Simulation summary

crystal  symmetry  system  theory  result
GeHg2Te4  Pc  -  r²SCAN+rVV10  magnetization M 0.0 μB/atom
Al5B4Be3  P-43m  -  r2SCAN  volume per atom 11 Å3/atom
Al5LiS8  P-4  -  LDA  TDDFT reflectance at 58.4 nm 7.6 %; TDDFT reflectance at 30.4 nm 0.20 %; attenuation length at a wavelength of 58.4 nm from time-dependent DFT 25.1 nm; attenuation length at a wavelength of 30.4 nm from time-dependent DFT 395.8 nm
AsGeSi2  R-3m  temperature: 300  r²SCAN+D4  highest principal lattice thermal conductivity (LTC) at room temperature from an r2SCAN phonon BTE calculation 55.11 W/m·K; direction-averaged phonon thermal conductivity of the isotopically pure crystal at room temperature from the Boltzmann transport equation with r2SCAN 41.77 W/m·K; four-phonon contribution to the total scattering rate of heat-carrying phonons at room temperature (BTE, r2SCAN) 7.7 %; r2SCAN BTE mean free path Λ50 at 50% thermal conductivity accumulation at room temperature 144.6 nm; BTE-calculated LTC along the a axis at room temperature using r2SCAN 55.11 W/m·K; BTE-calculated b-direction phonon thermal conductivity κph at room temperature in r2SCAN 55.11 W/m·K
Nb4Ni8Zn3Al  Pm-3m  -  r2SCAN  shear modulus G 53 GPa; modulus of elasticity in tension 146 GPa
S3SeW2  P-6m2  temperature: 300  r²SCAN+D4  lattice thermal conductivity along the most conductive direction at room temperature (dispersion-corrected r2SCAN) 147.3 W/m·K; direction-averaged phonon thermal conductivity of the isotopically pure crystal at room temperature from the Boltzmann transport equation with r2SCAN 124.47 W/m·K; four-phonon contribution to the total scattering rate of heat-carrying phonons at room temperature (BTE, r2SCAN) 4.0 %; r2SCAN BTE mean free path Λ50 at 50% thermal conductivity accumulation at room temperature 316.5 nm; BTE-calculated LTC along the a axis at room temperature using r2SCAN 147.34 W/m·K; BTE-calculated b-direction phonon thermal conductivity κph at room temperature in r2SCAN 147.34 W/m·K
MnSi3P5  P1  -  r2SCAN  modulus of elasticity in tension 235 GPa
AlNO12Si3Ti3  R3  -  r2SCAN  piezoelectric d coefficient for hydrostatic loading 3.5 pC/N; algebraically smallest principal piezoelectric strain constant under a polar-axis field 0.2 pC/N; largest shear piezoelectric strain constant 2.7 pC/N; k²_max (thickness-shear mode) 0.6 %